{"compound": "ligand-exchange pathway from HfH3I + BH3 to HfH4 + BH2I in the gas phase", "method": "ωB97M-V//ωB97X-D3(BJ)", "remark": "not checked against measurements", "reaction enthalpy at 298 K [kJ/mol]": 128.0, "Gibbs energy of reaction at 100 °C and 1 bar [kJ/mol]": 128.5, "Gibbs energy of reaction at 200 °C and 1 bar [kJ/mol]": 128.7, "Gibbs energy of reaction at 300 °C and 1 bar [kJ/mol]": 128.9, "Gibbs energy of reaction at 400 °C and 1 bar [kJ/mol]": 129.1}
{"compound": "gas-phase protonolysis of the In–Cp bond in CpIn by CH3OH, giving In(CH3O) + CpH", "method": "PBE0-D3(BJ)//ωB97X-D3(BJ)", "reaction enthalpy at 298 K [kJ/mol]": 74.0}
{"compound": "gas-phase reaction ZrCl3F + HF → ZrCl2F2 + HCl", "method": "PW6B95-D3(BJ)//ωB97X-D3(BJ)", "remark": "the same calculation in ωB97M-V missed its lab check on transition metals' reaction enthalpies", "reaction enthalpy at 298 K [kJ/mol]": -20.6}
{"compound": "the gas-phase protolysis RuCp2 + CH3C(O)OH → Ru(CH3C(O)O)Cp + CpH", "method": "ωB97M-V//ωB97X-D3(BJ)", "remark": "this method missed its lab check on transition metals' reaction enthalpies", "reaction enthalpy at 298 K [kJ/mol]": 190.9, "Gibbs energy of reaction at 100 °C and 1 bar [kJ/mol]": 171.7, "Gibbs energy of reaction at 200 °C and 1 bar [kJ/mol]": 167.4, "Gibbs energy of reaction at 300 °C and 1 bar [kJ/mol]": 163.3, "Gibbs energy of reaction at 400 °C and 1 bar [kJ/mol]": 159.4}
{"compound": "gas-phase reaction W(CH3O)F5 + CH3OH → W(CH3O)2F4 + HF", "method": "ωB97M-V//ωB97X-D3(BJ)", "remark": "this method missed its lab check on transition metals' reaction enthalpies", "reaction enthalpy at 298 K [kJ/mol]": -4.7, "Gibbs energy of reaction at 100 °C and 1 bar [kJ/mol]": 8.7, "Gibbs energy of reaction at 200 °C and 1 bar [kJ/mol]": 12.2, "Gibbs energy of reaction at 300 °C and 1 bar [kJ/mol]": 15.5, "Gibbs energy of reaction at 400 °C and 1 bar [kJ/mol]": 18.8}
{"compound": "the gas-phase protolysis GeH2Cl2 + H2 → GeH3Cl + HCl", "method": "PBE0-D3(BJ)//ωB97X-D3(BJ)", "reaction enthalpy at 298 K [kJ/mol]": 56.9}
{"compound": "gas-phase reaction between Hf(N(CH3)2)4 and Al(CH3)3 that forms Hf(N(CH3)2)3(CH3) and Al(N(CH3)2)(CH3)2", "method": "ωB97M-V//ωB97X-D3(BJ)", "remark": "not checked against measurements", "reaction enthalpy at 298 K [kJ/mol]": 2.7, "Gibbs energy of reaction at 100 °C and 1 bar [kJ/mol]": 4.5, "Gibbs energy of reaction at 200 °C and 1 bar [kJ/mol]": 3.8, "Gibbs energy of reaction at 300 °C and 1 bar [kJ/mol]": 3.0, "Gibbs energy of reaction at 400 °C and 1 bar [kJ/mol]": 2.0}
{"compound": "the gas-phase ligand exchange HfH(CH3O)3 + SiH4 → HfH2(CH3O)2 + SiH3OCH3", "method": "r2SCAN-D4//ωB97X-D3(BJ)", "remark": "not checked against measurements", "reaction enthalpy at 298 K [kJ/mol]": 105.5}
{"compound": "the gas-phase protolysis Sn(CH3)2Cl2 + HCl → Sn(CH3)Cl3 + CH4", "method": "r2SCAN-D4//ωB97X-D3(BJ)", "reaction enthalpy at 298 K [kJ/mol]": -96.1}
{"compound": "ligand-exchange pathway from Ta(CH3)2F3 + Al(CH3)3 to Ta(CH3)3F2 + Al(CH3)2F in the gas phase", "method": "r2SCAN-D4//ωB97X-D3(BJ)", "remark": "not checked against measurements", "reaction enthalpy at 298 K [kJ/mol]": -13.4}
{"compound": "protolytic cleavage of a ligand from ZrF4 by (CH3)3CNH2 yielding Zr((CH3)3CNH)F3 and HF in the gas phase", "method": "r2SCAN-D4//ωB97X-D3(BJ)", "remark": "the same calculation in ωB97M-V missed its lab check on transition metals' reaction enthalpies", "reaction enthalpy at 298 K [kJ/mol]": 101.8}
{"compound": "the gas-phase abstraction SiH3N(CH3)2 + F → SiH3N(CH2)(CH3) + HF", "method": "CCSD(T)//ωB97X-D3(BJ)", "reaction enthalpy at 298 K [kJ/mol]": -182.7}